Simulation summary

compound & symmetry & theory & ΔH_f [eV per atom] \\
\hline
tetragonal TaMgBaN3 & I4mm & r2SCAN meta-GGA & -1.29 \\